Calculated properties

[r²SCAN] La-Y-Fe compound LaY2Fe9 in R-3m (remark: doubtful: it includes the strain energy of another functional's geometry): enthalpy of formation = 0.1 eV per atom
[PET-OMat-S (machine-learned potential)] Li8Sn in I4/mmm: enthalpy of formation = -0.2 eV per atom
[MS2] SrNbSb2 (strontium niobium antimonide) in R-3m (remark: doubtful: it includes the strain energy of another functional's geometry): enthalpy of formation = -0.4 eV per atom
[SOGGA] Cu2CaGeSe4 in I-42m: enthalpy of formation = -0.6 eV per atom
[GAM] TaMo3S2Se4Te2 in P3m1 (remark: doubtful: it includes the strain energy of another functional's geometry): enthalpy of formation = -0.2 eV per atom
[r²SCAN] RbK4CuAs2 (rubidium potassium copper arsenide) in R-3m: enthalpy of formation = -0.5 eV per atom
[rSCAN] SrNi2P2 in I4/mmm (remark: doubtful: it includes the strain energy of another functional's geometry): enthalpy of formation = -0.9 eV per atom
[HSE] Ba6CdAu in I4/mmm: enthalpy of formation = -0.2 eV per atom
[WC] Y4SnBiS2 (yttrium tin bismuth sulfide) in P2/m (remark: doubtful: it includes the strain energy of another functional's geometry): enthalpy of formation = -1.4 eV per atom
[GGA-PBEsol] Be2Ge2PSbAs2 in Pm, P1 ordered phase, 50% dissimilar pairs (remark: doubtful: it relaxed to a cell whose proportions differ from the given one's by over 8%): enthalpy of formation = -0.1 eV per atom
[SevenNet-0 (machine-learned potential)] Zn2SiS4 in I-42d: enthalpy of formation = -0.6 eV per atom
[r²SCAN] Hf2TiSiC4 in P3m1, P3m1 ordered phase, 10% dissimilar pairs: enthalpy of formation = -0.4 eV per atom
[BEEF-vdW] Ta-Ag compound TaAg5 in P-62m: enthalpy of formation = 0.3 eV per atom
[r²SCAN+rVV10] Zn3CdSn2O6 (zinc cadmium tin oxide) in P4mm: enthalpy of formation = -1.2 eV per atom
[RPA@r²SCAN] ordered Al0.5In0.5Se in R3m: enthalpy of formation = -0.8 eV per atom
[HSE] Ca3In2O6 (calcium indium oxide) in I4/mmm: enthalpy of formation = -2.2 eV per atom